In-Ga-Zn oxide (amorphous, 2:1:3 metal atomic ratio), pristine / HSE06 on r2SCAN geometries (remark: such values missed their lab check; a learned potential made the glass) / per-sample mean magnitude of the ¹⁷O nuclear quadrupole coupling constant C_Q, averaged across 7 quenched samples: 3.25 MHz / lowest per-sample mean magnitude of the ¹⁷O nuclear quadrupole coupling constant C_Q across 7 quenched samples: 3.01 MHz / average magnitude of the ¹⁷O quadrupole coupling constant C_Q, highest of 7 melt-quenched structures: 3.35 MHz / 1σ of the mean absolute ¹⁷O C_Q over 7 quenched samples: 0.12 MHz / mean size of the quadrupole coupling C_Q of ⁶⁷Zn, mean over 7 quenched samples: 21.8 MHz / minimum mean magnitude of the ⁶⁷Zn nuclear quadrupole coupling constant C_Q over 7 quenched samples: 19.5 MHz